Compound  Symmetry  Method  Remark  Result
monoclinic Ba$_5$CuC$_2$O$_2$  P2/m  r²SCAN  the magnetic order is undecided  maximum magnetic moment on an individual atom 0.41 μB; spontaneous magnetization 0.00 T; unsigned degree of spin polarisation at E$_F$ 0.00 %; energetic preference for ferromagnetism over the lowest-lying alternative ordering -4 meV per magnetic atom
AuInHfO5  P4212  r²SCAN  -  formation energy from the elements -1.9 eV/atom
Bi2FeMoO7(22-1) surface  No. 9  r2SCAN+rVV10  may be polar  surface energy γ 0.8 J m⁻²
monoclinic lanthanum magnesium tin telluride (La$_2$MgSnTe$_6$)  P2$_1$/c  r2SCAN+rVV10  -  theoretical electronic band gap 0.0 eV